Simulation summary

Q: What does r2SCAN on HSE06 geometries give for the S–Mg complex (S<sub>O</sub>–Mg<sub>Si</sub>) in alpha-quartz SiO<sub>2</sub> (P3<sub>2</sub>21) (charge +1, spin 1/2, about C1 symmetry, nucleus: S with 1 O at 1.59 Å and 1 Si at 2.32 Å, part of the defect and with the most spin) (remark: this charge is never the stable one)?
A: The quadrupole coupling eQVzz/h of ³³S is -36.8 MHz and the net spin on the atom (in its Voronoi cell) is 0.649 electrons.

Q: What does DD-PBE0 on HSE06 geometries give for S on C's site next to interstitial C in 4H-SiC (P63mc) (4H polytype, charge +1, spin 1/2, on the hexagonal site of C, about C1 symmetry, nucleus: S with 4 Si at 2.14 to 2.20 Å, part of the defect, 2.68 Å from the atom with the most spin)?
A: The quadrupole coupling eQVzz/h of ³³S is 4.83 MHz and the net spin on the atom (in its Voronoi cell) is 0.022 electrons.